First-principles data

At the rev-vdW-DF2 level, interstitial vanadium inside the layer in free-standing monolayer 2H-WS2 (remark: the same atoms are lower as another defect; not checked against measurements) shows a binding energy of the free neutral atom to the sheet (positive if bound) of 1.14 eV.
According to ωB97M-V//ωB97X-D3(BJ), the gas-phase dissociative electron attachment e⁻ + TaEtCl4 → TaCl4 + C2H5⁻ (remark: not checked against measurements) has a thermochemical threshold energy at 0 K of 2.40 eV.
At the DD-PBE0 on HSE06 geometries level, Cu replacing Si in low quartz (SiO2) (charge -1, spin 1, about C2 symmetry, nucleus: Si with 4 O at 1.59 to 1.63 Å, 3.11 Å from the atom with the most spin, mean of 2 alike) shows a net spin on the atom (in its Voronoi cell) of 0.007 electrons.
According to DFT (r2SCAN), Ar migration by the interstitial mechanism in HfZrO4 in Pc (an ordered alloy, path: the lowest for long-range travel along one line, charge 0) (remark: depends on the cell's size; not checked against measurements) has a migration barrier of 1.56 eV.
At the DD-RSH-CAM level, Mn replacing Ti in anatase TiO2 in I41/amd shows a distance from the Mn atom to its nearest neighbour, O (charge +3) of 1.84 Å, a displacement of the Mn atom from the lattice site (charge +3) of 0.06 Å, a distance from the Mn atom to its nearest neighbour, O (charge +2) of 1.82 Å, a displacement of the Mn atom from the lattice site (charge +2) of 0.10 Å, a distance from the Mn atom to its nearest neighbour, O (charge +1) of 1.83 Å and a displacement of the Mn atom from the lattice site (charge +1) of 0.10 Å.
According to CCSD(T)//ωB97X-D3(BJ), the gas-phase dissociative electron attachment e⁻ + Ga(vinyl)3 → Ga(vinyl)2⁻ + C2H3 (remark: not checked against measurements) has a thermochemical threshold energy at 0 K of 2.37 eV.
At the transition-state theory on optB88-vdW//r2SCAN+rVV10 level, the reaction Hf(NEtMe)4 → C12H31HfN4* + H* (by C-H scission; Hf(NEtMe)4 = tetrakis(ethylmethylamido)hafnium) at a full inhibitor layer of 3-hexyne (bound by hexyne → C6H9* + ½ H2; 3.2 per nm²) on clean Ru(0001) (supercell area 1.57 nm², p_gas = 10 Pa) (remark: not checked against measurements; with estimated vibrations) shows a Arrhenius activation energy of the reaction from the adsorbed state (250 °C) of 1.97 eV, a log10 of the rate constant of the reaction from the adsorbed state in s⁻¹ (250 °C) of -9.2, a log10 of the reverse rate constant in s⁻¹ (250 °C) of 7.7 and a log10 of the reaction probability per collision (250 °C) of -20.5.
At the HSE06 on r2SCAN geometries level, a Zn atom (bonded to 5 O; 3.99 Å from the defect) at an O vacancy holding two H (charge +2; as one H on metal and a hydroxyl; the missing O was bonded to 2 In, 1 Ga and 1 Zn; nearest metals Ga at 1.7 Å, In at 2.2 Å, Zn at 2.6 Å, In at 2.7 Å and Ga at 3.7 Å) in amorphous 1:3:2 indium-gallium-zinc oxide (remark: such values missed their lab check; a learned potential made the glass) shows a quadrupole coupling C_Q of ⁶⁷Zn of 16.3 MHz.
At the ωB97M-V/SMD//B3LYP-D4 with no outer waters and a literature proton hydration energy level, the aqueous equilibrium [Co(H2O)6]²⁺ ⇌ [Co(OH)(H2O)5]⁺ + H⁺ (remark: this method missed its lab check; the method's mean absolute error on like measurements is 4.1 log units) shows a pKa at 25 °C of 8.1 and a standard Gibbs energy of reaction at 25 °C of 46.3 kJ/mol.
According to ωB97M-V without VV10//ωB97X-D3(BJ), gaseous GaMe2Cl (name: chlorodimethylgallium) has a dipole moment of 2.90 D.
At the DFT (r2SCAN) level, a molecule of O2 occupying an interstice of the amorphous Ga2O3 network (void-adjacent site where it sits as triplet O2 in charge state 0, neither O bonded to a metal) (remark: a learned potential made the glass; not checked against measurements, and a related check on crystals missed; one site in one model) shows an effective correlation energy U of 0.10 eV.
According to transition-state theory on r2SCAN+rVV10, the reaction O-H* + Ru(tmm)(CO)3 → O-Ru(CO)3(tmm·H)* (Ru(tmm)(CO)3 = tricarbonyl(trimethylenemethane)ruthenium) at a full inhibitor layer of 3-hexyne (bound by hexyne + H* → C6H11*; 2.7 per nm²) on amorphous MoO3, OH coverage 4.1 nm⁻² (native MoOx model) (supercell area 1.46 nm², p_gas = 10 Pa) (remark: not checked against measurements; a structure isn't fully relaxed; from a constrained structure, not a true saddle; one patch of a glass that a learned potential made; the product can fall back, so it assumes a further step that takes 1 s; with estimated vibrations) has a log10 of the net rate per site in s⁻¹, ignoring competing reactions (150 °C) of -19.2, a log10 of the net rate per site in s⁻¹, ignoring competing reactions (250 °C) of -18.1 and a log10 of the net rate per site in s⁻¹, ignoring competing reactions (350 °C) of -17.3.